compound, symmetry, method, remark, VMoS4–TiMoS4 mixing energy (C2/m endmembers as reference) [meV/atom]
triclinic TiVMo2S8, "P-1, no. 2", vdW-DF, doubtful: the cell and its end members may not have kept one structure, 3.106